Simulation summary

## SnMoO4 [I4_1md], T = 600 K
DFT (r2SCAN) results
phononic part of the thermal conductivity for heat flow along the crystallographic a axis: 11 W m-1 K-1
κ_L,b: 11 W m-1 K-1
c-axis phonon thermal conductivity k_ph: 14 W m-1 K-1